Ag2CdGeTe4 (space group I-42m, tetragonal) | r²SCAN+rVV10 | shear modulus μ: 13 GPa | Young's modulus of elasticity: 37 GPa
ScNi3H (space group Pm-3m) | DFT-r2SCAN | shear modulus μ: 78 GPa | Young's modulus of elasticity: 202 GPa
Mn2Ir5AlB2 (space group P4/mbm, tetragonal) | DFT-r2SCAN | shear modulus μ: 131 GPa | Young's modulus of elasticity: 334 GPa
Ba7Mo4Tc4O24 (space group P-43m, cubic) | DFT-r2SCAN | shear modulus μ: 101 GPa | Young's modulus of elasticity: 258 GPa
Li2GaGe (space group P-3m1) | DFT-PBEsol | shear modulus μ: 21 GPa | Young's modulus of elasticity: 54 GPa
Ta12O11 (space group P4/mmm, tetragonal) | DFT-r2SCAN | shear modulus μ: 156 GPa | Young's modulus of elasticity: 390 GPa
Zn2CrN3 (space group Cmc21) | DFT-r2SCAN | shear modulus μ: 67 GPa | Young's modulus of elasticity: 178 GPa
B6As (space group Cmcm, orthorhombic) | r²SCAN+rVV10 | shear modulus μ: 181 GPa | Young's modulus of elasticity: 414 GPa
BiRuO4 (space group C2, monoclinic) | r²SCAN+rVV10 | shear modulus μ: 48 GPa | Young's modulus of elasticity: 122 GPa
TaNb4Fe4Si4 (space group I4/m, tetragonal) | DFT-r2SCAN | shear modulus μ: 101 GPa | Young's modulus of elasticity: 258 GPa
CaNi2SiH (space group Cmcm) | DFT-r2SCAN | shear modulus μ: 70 GPa | Young's modulus of elasticity: 175 GPa
GeAsSe (space group P-3m1, trigonal) | r²SCAN+D4 | shear modulus μ: 19 GPa | Young's modulus of elasticity: 46 GPa
K2Nb3SbO11 (space group C2/c, monoclinic) | DFT-r2SCAN | shear modulus μ: 99 GPa | Young's modulus of elasticity: 250 GPa
SrLaFe2HO5 (space group P4/mmm, tetragonal) | r²SCAN+U | shear modulus μ: 88 GPa | Young's modulus of elasticity: 221 GPa
MgAl4V3B4O16 (space group P21/m) | r²SCAN+U | shear modulus μ: 117 GPa | Young's modulus of elasticity: 290 GPa
Tl2HgCd3Te5 (space group Pm, monoclinic) | r²SCAN+rVV10 | shear modulus μ: 11 GPa | Young's modulus of elasticity: 30 GPa
Mn6Fe2W3O18 (space group P1, triclinic) | r²SCAN+U | shear modulus μ: 55 GPa | Young's modulus of elasticity: 145 GPa
B1 YAs | DFT-PBEsol | shear modulus μ: 55 GPa | Young's modulus of elasticity: 134 GPa
Zr10CoPd10Pb9Bi (space group Pmm2, orthorhombic) | DFT-r2SCAN | shear modulus μ: 48 GPa | Young's modulus of elasticity: 126 GPa
ordered Hf0.5Ti0.5Fe2 (space group F-43m, cubic) | DFT-r2SCAN | shear modulus μ: 93 GPa | Young's modulus of elasticity: 232 GPa
CdInSbTe (space group R3m, rhombohedral) | r²SCAN+rVV10 | shear modulus μ: 12 GPa | Young's modulus of elasticity: 34 GPa
BaTi(BO3)2 (space group P6_3/m, hexagonal) | r²SCAN+rVV10 | shear modulus μ: 30 GPa | Young's modulus of elasticity: 83 GPa
Co4BeSi8 (space group Pm-3m) | DFT-r2SCAN | shear modulus μ: 75 GPa | Young's modulus of elasticity: 200 GPa
CoNi4Be5 (space group R-3m, rhombohedral) | DFT-r2SCAN | shear modulus μ: 138 GPa | Young's modulus of elasticity: 337 GPa